Q: What does PBEsol on r2SCAN+rVV10 geometries give for a free-standing (0001) film of 7 cation layers cut from wurtzite (P63mc) ZnO (2×2 cell, with 2 × (OH⁻ added on the positive face and H⁺ added on the negative face), doped with 1 Ga for Zn and 1 N for O per 36 Å² cell, dopants in the middle layers) (remark: not checked against measurements; sensitive to the arrangement of H; its sign can depend on which middle layer the dopants took)?
A: The change on doping in the vacuum-level step (polarization's positive face minus polarization's negative face) is -0.19 eV.